With DFT (r2SCAN), we obtain for CrLaS3 (space group Pnma) an average volume per atom of 20.6 Å^3/atom.
With DFT (r2SCAN), we obtain for BeTa2V3 (space group P63/mmc) a computed band gap E_g of 0.00 eV.
Calculations on BrCuO2Sr2 (space group R-3m) with r2SCAN+rVV10 yield a volumetric mass density of 4.43 g/cc and a cohesive energy of the solid of 4.83 eV atom⁻¹.
With RPBE, we obtain for ordered Rb0.75K1.25Be2O3 (space group Pm) (compare: mixture) a RPBE equilibrium volume of 16.48 Å^3/atom and a RPBE formation energy of -1.970 eV atom⁻¹.
With r2SCAN+rVV10, we obtain for FeO3Rh (space group R-3) a formation energy of -1.28 eV atom⁻¹.
Calculations on anti-Ruddlesden–Popper As2Ba4O (space group I4/mmm) with hybrid DFT (HSE06) yield a formation energy of -1.65 eV atom⁻¹.
With r2SCAN+D3, we obtain for AuCl8CuRb4 (space group Cmmm) an average volume per atom of 28.7 Å^3/atom.
Calculations on Rb2(OH)2·H2O (space group Cm) with r2SCAN+rVV10 yield a volumetric mass density of 3.23 g/cc, a decomposition energy (negative if stable) of 13 meV per atom and a cohesive energy of the solid of 3.53 eV atom⁻¹.
With DFT (r2SCAN), we obtain for Ba3NiS5 (space group P63/m) a total magnetic moment per atom of 0.00 Bohr magnetons per atom.
With r2SCAN+U, with Eu²⁺ and U = 5 eV, we obtain for B2EuF2O3 (space group Pnc2) a lowest empty 4f level in r2SCAN+U of 13.5 eV and a highest filled 4f level in r2SCAN+U of 2.6 eV.
Calculations on LaNaO6Si2 (space group C2/c) with DFT (r2SCAN) yield a formation energy of -3.09 eV atom⁻¹.
Calculations on AsBeRb (space group P21/m) with r2SCAN+rVV10 yield a total magnetic moment per atom of 0.00 Bohr magnetons per atom.